At the r2SCAN meta-GGA level, BiSb3O8 (C2) (+2% biaxial strain in the (001) plane) (remark: without LO-TO splitting) shows a top optical phonon of 771 cm-1. According to DFT (PBEsol), hexagonal AgNi2Cu3 (P6/mmm, no. 191) (remark: without LO-TO splitting) has a top optical phonon of 378 cm-1.